Computed values

Formula; Space group; Case; Theory; Remark; Result
2H-WS2; P63/mmc; Cl on S's site, net spin 0 μB at charge +1 and 1 μB at charge 0; DD-r²SCAN; -; "offset ΔQ of the potential energy curve minima for charge states +1 and 0 2.37 amu^½ Å; max. atomic displacement, +1/0 0.22 Å"
ZrHfO₄; Pc; point defect La_Zr, total spin moment of 3 μB in the +2 charge state and 2 μB in the +1 charge state; r²SCAN; "the same atoms are lower as another defect; the spin is unsure; one charge would lose its carrier to a band"; "offset ΔQ of the potential energy curve minima for charge states +2 and +1 2.72 amu^½ Å; max. atomic displacement, +2/+1 0.23 Å"
N interstitial near the amorphous HfO₂/amorphous InGaZn₄O₇ interface; -; 0.6 Å into the amorphous HfO2 from interface 2, bonded to 3 O at charge +5, bonded to 1 Hf + 1 In + 1 O + 1 Zn at charge -1; HSE; "one site in one model; includes a wider rearrangement of the stack; the defect moves or rebonds away from this site; not converged with the cell's size; its depth differs with its charge; this method missed its lab check; includes rebonding"; total mass-weighted displacement, +2/-1 23.3 amu^½ Å
diamond cubic Si; Fd-3m; Bi on Si's site next to interstitial Si, net spin 0 μB at charge +3 and 1 μB at charge +2; HISS; "one charge is never the lowest (negative U); the pair isn't bound at some charges"; "offset ΔQ of the potential energy curve minima for charge states +3 and +2 2.98 amu^½ Å; max. atomic displacement, +3/+2 0.49 Å"
MgO; Fm3̄m; point defect V_O, total spin moment of 1 μB in the +1 charge state and 0 μB in the 0 charge state; HISS; -; "offset ΔQ of the potential energy curve minima for charge states +1 and 0 1.33 amu^½ Å; max. atomic displacement, +1/0 0.09 Å"
zinc-blende GaAs; F4̄3m; point defect Au_Ga, total spin moment of 1 μB in the -1 charge state and 0 μB in the -2 charge state; HISS; -; "offset ΔQ of the potential energy curve minima for charge states -1 and -2 2.41 amu^½ Å; max. atomic displacement, -1/-2 0.08 Å"
In on Hf's site near the interface of amorphous HfO2 on amorphous InGaZnO4; -; 0.4 Å into the amorphous HfO2 from interface 1, at a site bonded to 6 O; HSE; "one site in one model; includes a wider rearrangement of the stack; involves a charge at which the stack's own anions bond to each other; not converged with the cell's size; this method missed its lab check; includes rebonding"; total mass-weighted displacement, +1/-1 22.3 amu^½ Å
O interstitial near the amorphous Al₂O₃/amorphous SiO₂ interface; -; 0.5 Å from interface 2 on the a-Al₂O₃ side, q = +1: 1 O + 1 Si neighbours, q = -2: 1 Al + 1 Si neighbours; HSE; "one site in one model; the defect moves or rebonds away from this site; this method missed its lab check; includes rebonding"; total mass-weighted displacement, 0/-1 4.7 amu^½ Å
CuAu-I ordered GaInAs₂; P4̄m2; point defect Fe_Ga, total spin moment of 5 μB in the 0 charge state and 4 μB in the -1 charge state; HISS; -; "offset ΔQ of the potential energy curve minima for charge states 0 and -1 1.42 amu^½ Å; max. atomic displacement, 0/-1 0.04 Å"
wurtzite AlN; P63mc; W on Al's site, net spin 1 μB at charge +2 and 2 μB at charge +1; HISS; -; "offset ΔQ of the potential energy curve minima for charge states +2 and +1 1.63 amu^½ Å; max. atomic displacement, +2/+1 0.10 Å"
wurtzite GaN; -; V_Ga-P_N, total spin moment of 1 μB in the 0 charge state and 0 μB in the -1 charge state; HSE; "the same atoms are lower as another defect; it has rearranged away from the named sites; one charge would lose its carrier to a band"; "offset ΔQ of the potential energy curve minima for charge states 0 and -1 9.65 amu^½ Å; max. atomic displacement, 0/-1 1.12 Å"
cubic diamond (C); -; Hᵢ-Sn_C, total spin moment of 1 μB in the 0 charge state and 0 μB in the -1 charge state; r²SCAN; the pair isn't bound at some charges; "offset ΔQ of the potential energy curve minima for charge states 0 and -1 0.78 amu^½ Å; max. atomic displacement, 0/-1 0.21 Å"
near-interface hydrogen interstitial in a-Al₂O₃/bixbyite-In₂O₃(001); -; distance to interface 1 = 1.2 Å, in a-Al₂O₃, CN(O) = 1 at q = +1, CN(In) = 2 at q = -1; HSE; "one site in one model; one charge is only metastable; its depth differs with its charge; this method missed its lab check; includes rebonding"; total mass-weighted displacement, +1/-1 14.0 amu^½ Å
sinoite (Si₂N₂O); -; point defect P_Si, total spin moment of 0 μB in the +1 charge state and 1 μB in the 0 charge state; HSE; one charge is never the lowest (negative U); "offset ΔQ of the potential energy curve minima for charge states +1 and 0 3.13 amu^½ Å; max. atomic displacement, +1/0 0.53 Å"
diamond-cubic Ge; Fd-3m; P on Ge's site next to a vacancy of Ge, net spin 1 μB at charge -2 and 0 μB at charge -3; DD-r²SCAN; less sure for a partly filled level; "offset ΔQ of the potential energy curve minima for charge states -2 and -3 1.55 amu^½ Å; max. atomic displacement, -2/-3 0.06 Å"
an O vacancy near the interface of HfSiO4 on Si(001); -; 5.6 Å into the amorphous HfSiO4 from interface 1, the upper (001) face of Si against HfSiO4, at a site bonded to 1 Hf + 1 Si; HSE; "one site in one model; a metastable level; not converged with the cell's size; a lower structure may be missing; this method missed its lab check; includes rebonding"; total mass-weighted displacement, +2/+1 19.7 amu^½ Å
BN; F-43m; Ni on B's site, net spin 2 μB at charge -1 and 1 μB at charge -2; HSE; -; "offset ΔQ of the potential energy curve minima for charge states -1 and -2 0.64 amu^½ Å; max. atomic displacement, -1/-2 0.06 Å"
HfSiO4; I41/amd; Co on Hf's site, net spin 3 μB at charge -2 and 2 μB at charge -3; HSE; -; "offset ΔQ of the potential energy curve minima for charge states -2 and -3 2.79 amu^½ Å; max. atomic displacement, -2/-3 0.29 Å"
cubic Y₂O₃; Ia3̄; point defect Zn_Y, 6-fold O-coordinated Y site, mean distance 2.28 Å, total magnetic moment 3 μB for q = +2 and 2 μB for q = +1, metastable configuration for q = +1; HISS; "the same atoms are lower as another defect; the spin is unsure"; "offset ΔQ of the potential energy curve minima for charge states +2 and +1 3.09 amu^½ Å; max. atomic displacement, +2/+1 0.18 Å"
interstitial O near the interface of Al2O3 on Ga-terminated GaAs(001); -; 1.0 Å into the amorphous Al2O3 from interface 2, the lower cation-terminated (001) face of GaAs against Al2O3, bonded to 1 Al + 2 Ga at charge +2, bonded to 1 Al + 2 Ga at charge -2; HSE; "one site in one model; includes a wider rearrangement of the stack; the defect moves or rebonds away from this site; not converged with the cell's size; its depth differs with its charge; this method missed its lab check; includes rebonding"; total mass-weighted displacement, +2/0 36.8 amu^½ Å
Al vacancy near the interface of pseudomorphic Al₀.₂₅Ga₀.₇₅N on GaN(0001); -; 1.0 Å into Al₀.₂₅Ga₀.₇₅N from interface 2, the N-polarity (0001̄) surface of GaN adjoining Al₀.₂₅Ga₀.₇₅N, 4 N first neighbours; HSE; "one site in one model; the defect moves or rebonds away from this site; this method missed its lab check; includes rebonding"; total mass-weighted displacement, +3/0 11.6 amu^½ Å
4H-SiC; -; Hᵢ-Cl_C, at the h site of C, total magnetic moment 0 μ_B for q = 0 and 1 μ_B for q = -1; DD-r²SCAN; depends on the cell's size; "offset ΔQ of the potential energy curve minima for charge states 0 and -1 1.52 amu^½ Å; max. atomic displacement, 0/-1 0.26 Å"
alpha-quartz SiO2; P3221; F on O's site next to interstitial H, net spin 1 μB at charge +1 and 0 μB at charge 0; HSE; one charge is never the lowest (negative U); "offset ΔQ of the potential energy curve minima for charge states +1 and 0 5.58 amu^½ Å; max. atomic displacement, +1/0 0.74 Å"
β-Si₃N₄; P6₃/m; C_Si-Al_Si, total spin moment of 1 μB in the -2 charge state and 0 μB in the -3 charge state; DD-r²SCAN; the pair isn't bound at some charges; "offset ΔQ of the potential energy curve minima for charge states -2 and -3 2.42 amu^½ Å; max. atomic displacement, -2/-3 0.42 Å"
zinc-blende AlAs; F4̄3m; point defect Ge_Al, total spin moment of 0 μB in the +1 charge state and 1 μB in the 0 charge state; DD-r²SCAN; -; "offset ΔQ of the potential energy curve minima for charge states +1 and 0 1.79 amu^½ Å; max. atomic displacement, +1/0 0.09 Å"
tetragonal TiSrO₃; I4/mcm; point defect Hg_Ti, total spin moment of 0 μB in the 0 charge state and 1 μB in the -1 charge state, with a metastable structure in the 0 charge state; DD-r²SCAN; "one charge is never the lowest (negative U); depends on the cell's size; may include a distortion of the host itself"; "offset ΔQ of the potential energy curve minima for charge states 0 and -1 2.44 amu^½ Å; max. atomic displacement, 0/-1 0.20 Å"
bixbyite In₂O₃; Ia3̄; V_In-Ga_In, 6-fold O-coordinated In site (mean distance 2.19 Å) and 6-fold O-coordinated In site (mean distance 2.19 Å), total magnetic moment 1 μB for q = -2 and 0 μB for q = -3, metastable configuration for q = -3; HSE; one charge is never the lowest (negative U); "offset ΔQ of the potential energy curve minima for charge states -2 and -3 3.36 amu^½ Å; max. atomic displacement, -2/-3 0.21 Å"
zinc-blende GaP; -; point defect Pd_Ga, total spin moment of 2 μB in the +1 charge state and 3 μB in the 0 charge state; HSE; the spin is unsure; "offset ΔQ of the potential energy curve minima for charge states +1 and 0 1.55 amu^½ Å; max. atomic displacement, +1/0 0.08 Å"
near-interface O interstitial in HfO₂/Si(001); -; 0.7 Å into the Si from interface 1, the upper (001) face of Si against HfO2, bonded to 2 Si at charge 0, bonded to 1 Hf + 2 Si at charge -2; HSE; "one site in one model; one charge is only metastable; this method missed its lab check; includes rebonding"; total mass-weighted displacement, 0/-2 15.8 amu^½ Å
α-Al₂O₃; -; point defect Agᵢ, total spin moment of 2 μB in the +3 charge state and 1 μB in the +2 charge state; DD-r²SCAN; the same atoms are lower as another defect; "offset ΔQ of the potential energy curve minima for charge states +3 and +2 1.37 amu^½ Å; max. atomic displacement, +3/+2 0.14 Å"
monoclinic HfO₂; -; Lu_Hf-Lu_Hf, total spin moment of 0 μB in the 0 charge state and 1 μB in the -1 charge state, with a metastable structure in the -1 charge state; HISS; one charge is never the lowest (negative U); "offset ΔQ of the potential energy curve minima for charge states 0 and -1 7.56 amu^½ Å; max. atomic displacement, 0/-1 1.49 Å"
β-Ga₂O₃; -; V_O-S_O, 3-fold Ga-coordinated O site (mean distance 1.91 Å) and 3-fold Ga-coordinated O site (mean distance 1.87 Å), total magnetic moment 1 μB for q = +1 and 0 μB for q = 0, metastable configuration for q = +1; HISS; one charge is never the lowest (negative U); "offset ΔQ of the potential energy curve minima for charge states +1 and 0 3.68 amu^½ Å; max. atomic displacement, +1/0 0.30 Å"